CsAg4Mn3Cl12 [R32] by r2SCAN+U+rVV10 -> energy of formation -1.2 eV per atom
C16H12FeN6S4 [P21/c] by r2SCAN+rVV10 -> energy of formation 0.0 eV per atom
Ir2 Mg8 Pd1 [Immm] by r²SCAN -> energy of formation -0.4 eV per atom
Hf1 Mn2 Pd9 [P4/mmm] by r²SCAN -> energy of formation -0.5 eV per atom
Ag3 Al2 Ga2 [C2/m] by r²SCAN -> energy of formation 0.0 eV per atom
ScHf3Ni2 [Pmc21] by r²SCAN -> energy of formation -0.3 eV per atom
As1 Au5 Pd6 [Immm] by r²SCAN -> energy of formation -0.2 eV per atom
Mn3 O16 Ti5 [Cm] by r2SCAN+U -> energy of formation -2.7 eV per atom
Sc2 Sn1 Zn2 [P4/mbm] by r²SCAN -> energy of formation -0.5 eV per atom
RbNpH2Br8 [P-1] by r2SCAN+rVV10 -> energy of formation -1.1 eV per atom
Bi2 Cl1 Se1 [R-3m] by r2SCAN+rVV10 -> energy of formation -0.6 eV per atom
In4 Ir1 La1 [Cmcm] by r²SCAN -> energy of formation -0.6 eV per atom
Au5 La1 S4 [P-1] by r²SCAN -> energy of formation -0.6 eV per atom
CdNiPt2O6 [Cmmm] by r2SCAN+U -> energy of formation -1.0 eV per atom
K3MnO4 (potassium manganate(V)) [I-42m] by r2SCAN+U -> energy of formation -1.8 eV per atom
Hf1 Sc1 [P-6m2] by r²SCAN -> energy of formation 0.0 eV per atom
Pd1 Te2 Zr1 [P3m1] by r2SCAN+rVV10 -> energy of formation -0.9 eV per atom
Mg3 N4 Si1 Sr1 [I41/a] by r²SCAN -> energy of formation -1.2 eV per atom
RbK2CeI6 [R3] by r2SCAN+U -> energy of formation -1.7 eV per atom
La4 P1 S1 Se2 [P2/m] by r2SCAN+rVV10 -> energy of formation -2.3 eV per atom
Co3O2F4 [P-1] by r2SCAN+U -> energy of formation -1.8 eV per atom
Ga4 O9 Sb2 [Pbam] by r²SCAN -> energy of formation -1.9 eV per atom
NH4AlF4 (ammonium tetrafluoroaluminate) [P42/mbc] by r2SCAN+rVV10 -> energy of formation -2.2 eV per atom
Ca2Cu3AuGe4 [P-4m2] by r²SCAN -> energy of formation -0.4 eV per atom
Au1 Ge1 La3 S7 [P63] by r²SCAN -> energy of formation -1.8 eV per atom
Ni3 Y3 Zn1 [Cmcm] by r²SCAN -> energy of formation -0.4 eV per atom
Co2NiRh5 [I4/mmm] by r²SCAN -> energy of formation 0.0 eV per atom
Ag1 Cu3 S3 [R-3] by r²SCAN -> energy of formation -0.2 eV per atom
Ti4N3S [P63/mmc] by r²SCAN -> energy of formation -1.8 eV per atom
Se8 Si1 Ta4 [F-43m] by r²SCAN -> energy of formation -0.8 eV per atom
Al3 Hf4 N3 Y2 [C2/c] by r²SCAN -> energy of formation -1.2 eV per atom
K4 La1 Np3 O12 [C2/m] by r2SCAN+U -> energy of formation -2.9 eV per atom